Simulation summary

crystal  case  theory  remark  result
interstitial H in loosely packed, low-density amorphous InGaZnO₄ (5.53 g/cm³)  realization no. 5 of the 168-atom cell  HSE06 (relaxed in HSE06) + transition-state theory with r2SCAN prefactors  a learned potential made the glass; the activation energy is too high, to judge by measurements  log10 D (cm²/s) at 100 °C, EF at the CBM, with trapping in charge state -1 -21.5; log10 D (cm²/s) at 200 °C, EF at the CBM, with trapping in charge state -1 -17.3; log10 D (cm²/s) at 300 °C, EF at the CBM, with trapping in charge state -1 -14.6; log10 D (cm²/s) at 400 °C, EF at the CBM, with trapping in charge state -1 -12.7
an O vacancy in amorphous Ga-Zn oxide (Ga:Zn = 5:1)  174-atom sample no. 3  HISS + transition-state theory with r2SCAN prefactors  a learned potential made the glass; not checked against measurements; the highest saddle's energy is only estimated; corrected for the glass's own relaxation  log10 D (cm²/s) at 100 °C, EF at the CBM, with trapping in charge state 0 -37.7; log10 D (cm²/s) at 200 °C, EF at the CBM, with trapping in charge state 0 -29.8; log10 D (cm²/s) at 300 °C, EF at the CBM, with trapping in charge state 0 -24.6; log10 D (cm²/s) at 400 °C, EF at the CBM, with trapping in charge state 0 -20.9
O vacancy in amorphous Ga–Zn–O with a cation ratio Ga:Zn of 1:5  realization no. 3 of the 150-atom cell  HSE06 + transition-state theory with r2SCAN prefactors  a learned potential made the glass; not checked against measurements  log10 D (cm²/s) at 100 °C, EF at the CBM, with trapping in charge state 0 -32.7; log10 D (cm²/s) at 200 °C, EF at the CBM, with trapping in charge state 0 -26.2; log10 D (cm²/s) at 300 °C, EF at the CBM, with trapping in charge state 0 -21.9; log10 D (cm²/s) at 400 °C, EF at the CBM, with trapping in charge state 0 -19.0
O vacancy in amorphous Ga–Zn–O with a cation ratio Ga:Zn of 1:1  realization no. 2 of the 162-atom cell  HSE06 (relaxed in HSE06) + transition-state theory with r2SCAN prefactors  a learned potential made the glass; not checked against measurements; corrected for the glass's own relaxation  log10 D (cm²/s) at 100 °C, EF at the CBM, with trapping in charge state 0 -25.8; log10 D (cm²/s) at 200 °C, EF at the CBM, with trapping in charge state 0 -20.7; log10 D (cm²/s) at 300 °C, EF at the CBM, with trapping in charge state 0 -17.5; log10 D (cm²/s) at 400 °C, EF at the CBM, with trapping in charge state 0 -15.2
H interstitial in amorphous In-Ga-O (In:Ga = 3:1)  realization no. 2 of the 180-atom cell  r2SCAN + transition-state theory  a learned potential made the glass; the activation energy is too high, to judge by measurements  log10 diffusion coefficient (cm²/s) of the defect with charge +1 at T = 100 °C -19.1; log10 diffusion coefficient (cm²/s) of the defect with charge +1 at T = 200 °C -15.7; log10 diffusion coefficient (cm²/s) of the defect with charge +1 at T = 300 °C -13.5; log10 diffusion coefficient (cm²/s) of the defect with charge +1 at T = 400 °C -12.0
oxygen vacancy in 10:1:1 amorphous In-Ga-Zn oxide (In:Ga:Zn cation ratio)  realization no. 3 of the 177-atom cell  HISS + transition-state theory with r2SCAN prefactors  a learned potential made the glass; not checked against measurements; the highest saddle's energy is only estimated; corrected for the glass's own relaxation  log10 diffusion coefficient (cm²/s) of the defect with charge +2 at T = 100 °C -21.3; log10 diffusion coefficient (cm²/s) of the defect with charge +2 at T = 200 °C -17.1; log10 diffusion coefficient (cm²/s) of the defect with charge +2 at T = 300 °C -14.3; log10 diffusion coefficient (cm²/s) of the defect with charge +2 at T = 400 °C -12.4
interstitial H in amorphous In-Ga oxide (In:Ga = 1:2)  180-atom sample no. 3  r2SCAN + transition-state theory  a learned potential made the glass; the activation energy is too high, to judge by measurements  log10 diffusion coefficient (cm²/s) of the defect with charge +1 at T = 100 °C -16.2; log10 diffusion coefficient (cm²/s) of the defect with charge +1 at T = 200 °C -13.1; log10 diffusion coefficient (cm²/s) of the defect with charge +1 at T = 300 °C -11.1; log10 diffusion coefficient (cm²/s) of the defect with charge +1 at T = 400 °C -9.7
O vacancy in amorphous In–Zn–O with a cation ratio In:Zn of 1:5  realization no. 5 of the 150-atom cell  DD-PBE0 + transition-state theory with r2SCAN prefactors  a learned potential made the glass; not checked against measurements; the highest saddle's energy is only estimated  log10 D (cm²/s) at 100 °C, EF at the CBM, with trapping in charge state 0 -25.4; log10 D (cm²/s) at 200 °C, EF at the CBM, with trapping in charge state 0 -20.0; log10 D (cm²/s) at 300 °C, EF at the CBM, with trapping in charge state 0 -16.6; log10 D (cm²/s) at 400 °C, EF at the CBM, with trapping in charge state 0 -14.1
H interstitial in amorphous Ga-Zn-O (Ga:Zn = 2:1)  realization no. 8 of the 168-atom cell  HSE06 (relaxed in HSE06) + transition-state theory with r2SCAN prefactors  a learned potential made the glass; the activation energy is too high, to judge by measurements  log10 diffusion coefficient (cm²/s) of the defect with charge +1 at T = 100 °C -17.8; log10 diffusion coefficient (cm²/s) of the defect with charge +1 at T = 200 °C -14.4; log10 diffusion coefficient (cm²/s) of the defect with charge +1 at T = 300 °C -12.2; log10 diffusion coefficient (cm²/s) of the defect with charge +1 at T = 400 °C -10.6
H at an interstitial site in amorphous In-Ga-Zn oxide (In:Ga:Zn = 3:1:2 at. ratio)  realization no. 6 of the 168-atom cell  HSE06 (relaxed in HSE06) + transition-state theory with r2SCAN prefactors  a learned potential made the glass; the activation energy is too high, to judge by measurements; the highest saddle's energy is only estimated; corrected for the glass's own relaxation  log10 diffusion coefficient (cm²/s) of the defect with charge +1 at T = 100 °C -16.7; log10 diffusion coefficient (cm²/s) of the defect with charge +1 at T = 200 °C -13.6; log10 diffusion coefficient (cm²/s) of the defect with charge +1 at T = 300 °C -11.6; log10 diffusion coefficient (cm²/s) of the defect with charge +1 at T = 400 °C -10.2
H at an interstitial site in amorphous In-Ga-Zn oxide (In:Ga:Zn = 2:1:2 at. ratio)  realization no. 6 of the 161-atom cell  HSE06 + transition-state theory with r2SCAN prefactors  a learned potential made the glass; the activation energy is too high, to judge by measurements  log10 diffusion coefficient (cm²/s) of the defect with charge +1 at T = 100 °C -19.5; log10 diffusion coefficient (cm²/s) of the defect with charge +1 at T = 200 °C -15.7; log10 diffusion coefficient (cm²/s) of the defect with charge +1 at T = 300 °C -13.2; log10 diffusion coefficient (cm²/s) of the defect with charge +1 at T = 400 °C -11.5
an O vacancy in amorphous In-Zn oxide (In:Zn = 1:1)  162-atom sample no. 2  HSE06 (relaxed in HSE06) + transition-state theory with r2SCAN prefactors  a learned potential made the glass; not checked against measurements  log10 diffusion coefficient (cm²/s) of the defect with charge +2 at T = 100 °C -19.6; log10 diffusion coefficient (cm²/s) of the defect with charge +2 at T = 200 °C -15.9; log10 diffusion coefficient (cm²/s) of the defect with charge +2 at T = 300 °C -13.6; log10 diffusion coefficient (cm²/s) of the defect with charge +2 at T = 400 °C -11.9
an O vacancy in amorphous In-Ga-Zn oxide (In:Ga:Zn = 4:1:1)  174-atom sample no. 1  HSE06 (relaxed in HSE06) + transition-state theory with r2SCAN prefactors  a learned potential made the glass; not checked against measurements  log10 diffusion coefficient (cm²/s) of the defect with charge +2 at T = 100 °C -18.5; log10 diffusion coefficient (cm²/s) of the defect with charge +2 at T = 200 °C -14.9; log10 diffusion coefficient (cm²/s) of the defect with charge +2 at T = 300 °C -12.6; log10 diffusion coefficient (cm²/s) of the defect with charge +2 at T = 400 °C -11.0
H at an interstitial site in amorphous In-Ga-Zn oxide (In:Ga:Zn = 2:2:1 at. ratio)  realization no. 1 of the 168-atom cell  r2SCAN + transition-state theory  a learned potential made the glass; the activation energy is too high, to judge by measurements  log10 diffusion coefficient (cm²/s) of the defect with charge +1 at T = 100 °C -18.4; log10 diffusion coefficient (cm²/s) of the defect with charge +1 at T = 200 °C -14.7; log10 diffusion coefficient (cm²/s) of the defect with charge +1 at T = 300 °C -12.3; log10 diffusion coefficient (cm²/s) of the defect with charge +1 at T = 400 °C -10.6
O vacancy in amorphous In–Ga–O with a cation ratio In:Ga of 2:1  realization no. 3 of the 180-atom cell  HSE06 + transition-state theory with r2SCAN prefactors  a learned potential made the glass; not checked against measurements  log10 diffusion coefficient (cm²/s) of the defect with charge +2 at T = 100 °C -17.4; log10 diffusion coefficient (cm²/s) of the defect with charge +2 at T = 200 °C -13.7; log10 diffusion coefficient (cm²/s) of the defect with charge +2 at T = 300 °C -11.3; log10 diffusion coefficient (cm²/s) of the defect with charge +2 at T = 400 °C -9.6
H at an interstitial site in amorphous In-Ga-Zn oxide (In:Ga:Zn = 2:3:1 at. ratio)  realization no. 8 of the 174-atom cell  DD-PBE0 + transition-state theory with r2SCAN prefactors  a learned potential made the glass; the activation energy is too high, to judge by measurements; the highest saddle's energy is only estimated  log10 D (cm²/s) at 300 °C, EF at the CBM, with trapping in charge state -1 -12.9; log10 D (cm²/s) at 400 °C, EF at the CBM, with trapping in charge state -1 -11.2
an O vacancy in amorphous In-Ga-Zn oxide (In:Ga:Zn = 2:1:3)  162-atom sample no. 6  DD-PBE0 + transition-state theory with r2SCAN prefactors  a learned potential made the glass; not checked against measurements  log10 diffusion coefficient (cm²/s) of the defect with charge +2 at T = 100 °C -19.1; log10 diffusion coefficient (cm²/s) of the defect with charge +2 at T = 200 °C -15.3; log10 diffusion coefficient (cm²/s) of the defect with charge +2 at T = 300 °C -12.9; log10 diffusion coefficient (cm²/s) of the defect with charge +2 at T = 400 °C -11.3
oxygen vacancy in 1:4:1 amorphous In-Ga-Zn oxide (In:Ga:Zn cation ratio)  realization no. 6 of the 174-atom cell  r2SCAN + transition-state theory  a learned potential made the glass; not checked against measurements  log10 D (cm²/s) at 100 °C, EF at the CBM, with trapping in charge state 0 -22.5; log10 D (cm²/s) at 200 °C, EF at the CBM, with trapping in charge state 0 -18.1; log10 D (cm²/s) at 300 °C, EF at the CBM, with trapping in charge state 0 -15.3; log10 D (cm²/s) at 400 °C, EF at the CBM, with trapping in charge state 0 -13.3
O vacancy in amorphous Ga–Zn–O with a cation ratio Ga:Zn of 1:2  realization no. 6 of the 156-atom cell  HISS + transition-state theory with r2SCAN prefactors  a learned potential made the glass; not checked against measurements  log10 diffusion coefficient (cm²/s) of the defect with charge +2 at T = 100 °C -16.7; log10 diffusion coefficient (cm²/s) of the defect with charge +2 at T = 200 °C -13.6; log10 diffusion coefficient (cm²/s) of the defect with charge +2 at T = 300 °C -11.5; log10 diffusion coefficient (cm²/s) of the defect with charge +2 at T = 400 °C -10.1
O vacancy in amorphous In–Zn–O with a cation ratio In:Zn of 1:2  realization no. 6 of the 156-atom cell  r2SCAN + transition-state theory  a learned potential made the glass; not checked against measurements  log10 diffusion coefficient (cm²/s) of the defect with charge +2 at T = 100 °C -16.7; log10 diffusion coefficient (cm²/s) of the defect with charge +2 at T = 200 °C -13.6; log10 diffusion coefficient (cm²/s) of the defect with charge +2 at T = 300 °C -11.6; log10 diffusion coefficient (cm²/s) of the defect with charge +2 at T = 400 °C -10.3
oxygen vacancy in 4:2:3 amorphous In-Ga-Zn oxide (In:Ga:Zn cation ratio)  realization no. 4 of the 168-atom cell  r2SCAN + transition-state theory  a learned potential made the glass; not checked against measurements  log10 D (cm²/s) at 100 °C, EF at the CBM, with trapping in charge state 0 -18.4; log10 D (cm²/s) at 200 °C, EF at the CBM, with trapping in charge state 0 -14.9; log10 D (cm²/s) at 300 °C, EF at the CBM, with trapping in charge state 0 -12.6; log10 D (cm²/s) at 400 °C, EF at the CBM, with trapping in charge state 0 -11.0
H at an interstitial site in amorphous In-Ga-Zn oxide (In:Ga:Zn = 2:1:1 at. ratio)  realization no. 5 of the 171-atom cell  DD-PBE0 + transition-state theory with r2SCAN prefactors  a learned potential made the glass; the activation energy is too high, to judge by measurements  log10 diffusion coefficient (cm²/s) of the defect with charge +1 at T = 100 °C -22.5; log10 diffusion coefficient (cm²/s) of the defect with charge +1 at T = 200 °C -18.1; log10 diffusion coefficient (cm²/s) of the defect with charge +1 at T = 300 °C -15.1; log10 diffusion coefficient (cm²/s) of the defect with charge +1 at T = 400 °C -13.1
oxygen vacancy in 3:2:1 amorphous In-Ga-Zn oxide (In:Ga:Zn cation ratio)  realization no. 8 of the 174-atom cell  DD-PBE0 + transition-state theory with r2SCAN prefactors  a learned potential made the glass; not checked against measurements  log10 D (cm²/s) at 100 °C, EF at the CBM, with trapping in charge state 0 -29.8; log10 D (cm²/s) at 200 °C, EF at the CBM, with trapping in charge state 0 -23.6; log10 D (cm²/s) at 300 °C, EF at the CBM, with trapping in charge state 0 -19.6; log10 D (cm²/s) at 400 °C, EF at the CBM, with trapping in charge state 0 -16.7
interstitial H in amorphous In-Ga-Zn oxide (In:Ga:Zn = 5:1:6)  162-atom sample no. 7  HISS + transition-state theory with r2SCAN prefactors  a learned potential made the glass; the activation energy is too high, to judge by measurements  log10 diffusion coefficient (cm²/s) of the defect with charge +1 at T = 100 °C -19.0; log10 diffusion coefficient (cm²/s) of the defect with charge +1 at T = 200 °C -15.2; log10 diffusion coefficient (cm²/s) of the defect with charge +1 at T = 300 °C -12.6; log10 diffusion coefficient (cm²/s) of the defect with charge +1 at T = 400 °C -10.9
H at an interstitial site in amorphous In-Ga-Zn oxide (In:Ga:Zn = 1:3:2 at. ratio)  realization no. 8 of the 168-atom cell  HSE06 (relaxed in HSE06) + transition-state theory with r2SCAN prefactors  a learned potential made the glass; the activation energy is too high, to judge by measurements  log10 D (cm²/s) at 100 °C, EF at the CBM, with trapping in charge state -1 -17.7; log10 D (cm²/s) at 200 °C, EF at the CBM, with trapping in charge state -1 -14.3; log10 D (cm²/s) at 300 °C, EF at the CBM, with trapping in charge state -1 -12.0; log10 D (cm²/s) at 400 °C, EF at the CBM, with trapping in charge state -1 -10.5
H at an interstitial site in amorphous In-Ga-Zn oxide (In:Ga:Zn = 1:2:1 at. ratio)  realization no. 6 of the 171-atom cell  HSE06 + transition-state theory with r2SCAN prefactors  a learned potential made the glass; the activation energy is too high, to judge by measurements  log10 diffusion coefficient (cm²/s) of the defect with charge +1 at T = 100 °C -17.9; log10 diffusion coefficient (cm²/s) of the defect with charge +1 at T = 200 °C -14.5; log10 diffusion coefficient (cm²/s) of the defect with charge +1 at T = 300 °C -12.3; log10 diffusion coefficient (cm²/s) of the defect with charge +1 at T = 400 °C -10.7
V_O in a-Ga₂O₃  realization no. 7 of the 180-atom cell  DD-PBE0 + transition-state theory with r2SCAN prefactors  a learned potential made the glass; not checked against measurements; corrected for the glass's own relaxation  log10 diffusion coefficient (cm²/s) of the defect with charge +2 at T = 100 °C -23.5; log10 diffusion coefficient (cm²/s) of the defect with charge +2 at T = 200 °C -18.7; log10 diffusion coefficient (cm²/s) of the defect with charge +2 at T = 300 °C -15.5; log10 diffusion coefficient (cm²/s) of the defect with charge +2 at T = 400 °C -13.3
oxygen vacancy in 1:3:6 amorphous In-Ga-Zn oxide (In:Ga:Zn cation ratio)  realization no. 2 of the 154-atom cell  DD-PBE0 + transition-state theory with r2SCAN prefactors  a learned potential made the glass; not checked against measurements; corrected for the glass's own relaxation  log10 diffusion coefficient (cm²/s) of the defect with charge +2 at T = 100 °C -26.2; log10 diffusion coefficient (cm²/s) of the defect with charge +2 at T = 200 °C -20.6; log10 diffusion coefficient (cm²/s) of the defect with charge +2 at T = 300 °C -17.1; log10 diffusion coefficient (cm²/s) of the defect with charge +2 at T = 400 °C -14.6
interstitial H in amorphous In-Ga-Zn oxide (In:Ga:Zn = 1:1:2)  162-atom sample no. 4  DD-PBE0 + transition-state theory with r2SCAN prefactors  a learned potential made the glass; the activation energy is too high, to judge by measurements  log10 diffusion coefficient (cm²/s) of the defect with charge +1 at T = 100 °C -21.9; log10 diffusion coefficient (cm²/s) of the defect with charge +1 at T = 200 °C -17.5; log10 diffusion coefficient (cm²/s) of the defect with charge +1 at T = 300 °C -14.7; log10 diffusion coefficient (cm²/s) of the defect with charge +1 at T = 400 °C -12.7
V_O in a-In₂O₃  realization no. 2 of the 180-atom cell  r2SCAN + transition-state theory  a learned potential made the glass; not checked against measurements; corrected for the glass's own relaxation  log10 diffusion coefficient (cm²/s) of the defect with charge +2 at T = 100 °C -17.4; log10 diffusion coefficient (cm²/s) of the defect with charge +2 at T = 200 °C -14.2; log10 diffusion coefficient (cm²/s) of the defect with charge +2 at T = 300 °C -12.0; log10 diffusion coefficient (cm²/s) of the defect with charge +2 at T = 400 °C -10.6
H at an interstitial site in amorphous In-Ga-Zn oxide (In:Ga:Zn = 1:1:4 at. ratio)  realization no. 5 of the 156-atom cell  HSE06 + transition-state theory with r2SCAN prefactors  a learned potential made the glass; the activation energy is too high, to judge by measurements  log10 diffusion coefficient (cm²/s) of the defect with charge +1 at T = 100 °C -18.7; log10 diffusion coefficient (cm²/s) of the defect with charge +1 at T = 200 °C -14.8; log10 diffusion coefficient (cm²/s) of the defect with charge +1 at T = 300 °C -12.3; log10 diffusion coefficient (cm²/s) of the defect with charge +1 at T = 400 °C -10.6
an O vacancy in amorphous In-Zn oxide (In:Zn = 2:1)  mean over samples  r2SCAN + transition-state theory  a learned potential made the glass; not checked against measurements  log10 D (cm²/s) at 100 °C, EF at the CBM, with trapping in charge state 0 -15.6; log10 D (cm²/s) at 200 °C, EF at the CBM, with trapping in charge state 0 -12.4; log10 D (cm²/s) at 300 °C, EF at the CBM, with trapping in charge state 0 -10.4; log10 D (cm²/s) at 400 °C, EF at the CBM, with trapping in charge state 0 -9.0